Simulation summary

With DFT (r2SCAN), we obtain for In3Ni12Mo (P4/mmm) a resistivity times mean free path along worst axis of 68.3 ×10⁻¹⁶ Ω m² and a spin polarisation of current of 19 %.

With DFT (r2SCAN), we obtain for Pt5Ge2 (P4/mmm) a resistivity times mean free path along worst axis of 53.2 ×10⁻¹⁶ Ω m².

Calculations on ZnPd4MgSc2 (R-3m) with DFT (r2SCAN) yield a resistivity times mean free path along worst axis of 8.76 ×10⁻¹⁶ Ω m².

Calculations on W2Rh3Ir3 (P-6m2) with DFT (r2SCAN) yield a resistivity times mean free path along worst axis of 12.4 ×10⁻¹⁶ Ω m².

With DFT (r2SCAN), we obtain for AgNiCa (Imma) a resistivity times mean free path along worst axis of 18.2 ×10⁻¹⁶ Ω m².

With DFT (r2SCAN), we obtain for InAu3Ag2 (Pmmn) a resistivity times mean free path along worst axis of 16.6 ×10⁻¹⁶ Ω m².

With DFT (r2SCAN), we obtain for Zn4IrY5 (P4/mmm) a resistivity times mean free path along worst axis of 19.6 ×10⁻¹⁶ Ω m².

Calculations on Co2RhTe6 (C2/m) with DFT (r2SCAN) yield a resistivity times mean free path along worst axis of 172 ×10⁻¹⁶ Ω m².

With DFT (r2SCAN), we obtain for Zr11Y (P6/mmm) a resistivity times mean free path along worst axis of 21.0 ×10⁻¹⁶ Ω m².

Calculations on InZn2Ir2NiZr3 (Amm2) with DFT (r2SCAN) yield a resistivity times mean free path along worst axis of 26.5 ×10⁻¹⁶ Ω m².

With DFT (r2SCAN), we obtain for IrCoMg2P2 (Ibam) a resistivity times mean free path along worst axis of 44.2 ×10⁻¹⁶ Ω m².

With DFT (r2SCAN), we obtain for Al5Au3Ba2 (Ibam) a resistivity times mean free path along worst axis of 24.9 ×10⁻¹⁶ Ω m².

Calculations on Ni4La2Si3P (P4mm) with DFT (r2SCAN) yield a resistivity times mean free path along worst axis of 13.9 ×10⁻¹⁶ Ω m².

With DFT (r2SCAN), we obtain for In4Ni2MgCa (Amm2) a resistivity times mean free path along worst axis of 20.0 ×10⁻¹⁶ Ω m².

With DFT (r2SCAN), we obtain for NbHf2Mg (P4/mmm) a resistivity times mean free path along worst axis of 13.9 ×10⁻¹⁶ Ω m².

With DFT (r2SCAN), we obtain for IrRh2W (Amm2) a resistivity times mean free path along worst axis of 12.3 ×10⁻¹⁶ Ω m².

Calculations on Ti2FeRh (P4/mmm) with DFT (r2SCAN) yield a resistivity times mean free path along worst axis of 10.2 ×10⁻¹⁶ Ω m² and a spin polarisation of current of 50 %.

Calculations on InPd2RuSc4 (R-3m) with DFT (r2SCAN) yield a resistivity times mean free path along worst axis of 13.1 ×10⁻¹⁶ Ω m².

With DFT (r2SCAN), we obtain for Ga2IrSr (R-3m) a resistivity times mean free path along worst axis of 94.9 ×10⁻¹⁶ Ω m².

Calculations on Bi2AsP (R3m) with r2SCAN+rVV10 yield a resistivity times mean free path along worst axis of 131 ×10⁻¹⁶ Ω m².

Calculations on LaIr2Sn2 (P21/m) with DFT (r2SCAN) yield a resistivity times mean free path along worst axis of 47.9 ×10⁻¹⁶ Ω m².

With DFT (r2SCAN), we obtain for Al2RuSc (P21/m) a resistivity times mean free path along worst axis of 25.6 ×10⁻¹⁶ Ω m².

With DFT (r2SCAN), we obtain for Rh6Mn5Sb (Immm) a resistivity times mean free path along worst axis of 20.5 ×10⁻¹⁶ Ω m² and a spin polarisation of current of 39 %.

Calculations on LaPtCuIn5 (Imm2) with DFT (r2SCAN) yield a resistivity times mean free path along worst axis of 25.6 ×10⁻¹⁶ Ω m².